BaGe(BO3)2 in R-3 by r2SCAN+rVV10 -> mean atomic volume 11.6 A^3/atom
Au6AlSe2 in C2 by r2SCAN meta-GGA -> net spin moment 0.00 μB/atom
Fe2SiB2 in P4/mbm by r2SCAN meta-GGA -> compression modulus 254 GPa
ordered TlMg5Cd2In0.5Al0.5Se8 in Pm by r2SCAN meta-GGA -> net spin moment 0.00 μB/atom
KB5C in P4mm by r2SCAN+rVV10 -> density 2.51 g/cm3, E_compound − E_competing phases -61 meV/atom, E_coh 5.94 eV per atom
(100)-oriented Nb2Ni5Cu surface in Pm, no spin by r2SCAN meta-GGA -> surface energy 2.46 J m⁻²
(11-23)-oriented Hf6N surface in R-3 by r2SCAN meta-GGA -> vacuum work function 3.97 eV
NbPdSi in Pnma by r2SCAN+rVV10 -> formation energy -0.73 eV per atom
SnIr2TeS2 in P21 by HSE06 hybrid DFT -> calculated minimum direct energy gap 1.08 eV
TaSb3O8 in Pc by r2SCAN meta-GGA -> donor level depth EC − ED (hydrogenic model) 10.6 meV, donor Bohr radius 20.6 angstrom, static dielectric constant for point-charge screening 32.5
LiLa2YTa2O8F4 in P-1 by r2SCAN meta-GGA -> formation energy -3.69 eV per atom
CaP2O6N2H6 in P-3, scheme: MBD-FI, parts: layers by HSE06+TS (on r2SCAN+rVV10's structures) -> interlayer binding energy at the HSE06+TS level 121.1 meV Å⁻²
La2Mn3O9 in P-3c1 by r2SCAN meta-GGA -> mean atomic volume 11.4 A^3/atom
SbP4 in C2/m by r2SCAN+rVV10 -> compression modulus 35 GPa
chalcopyrite AgAlS2 in I-42d by DD-r2SCANH with spin-orbit coupling -> energy by which the lowest direct gap exceeds the band gap with the DD-r2SCANH functional 0.00 eV
Ba6ZrO8 in Fm-3m by TASK -> calculated offset of the lowest direct gap above the band gap from the TASK meta-GGA 0.00 eV
(130)-oriented PaNi surface in Cmcm, no spin by r2SCAN meta-GGA -> surface energy 1.85 J m⁻²
ScZr3N in Pm-3m by r2SCAN meta-GGA -> density 5.80 g/cm3, E_compound − E_competing phases 105 meV/atom, E_coh 5.95 eV per atom, total density of states (TDOS) at EF 0.89 per eV per atom
(111)-oriented VOs surface in Pm-3m by r2SCAN meta-GGA -> surface energy 3.21 J m⁻²
(001)-oriented Y3Ge5Br surface in I-4m2 by r2SCAN+rVV10 -> vacuum work function 3.36 eV
(010)-oriented alpha-Sr2V2O7 surface in P-1 by r2SCAN meta-GGA -> valence band maximum below the vacuum level 7.40 eV
BaY3Pt4 in Pmmn by r2SCAN meta-GGA -> net spin moment 0.00 μB/atom
Li11Ti24N36 in Pmmm by r2SCAN meta-GGA -> formation energy -1.59 eV per atom
ZnV3O8 in Ima2 by r2SCAN+U -> compression modulus 120 GPa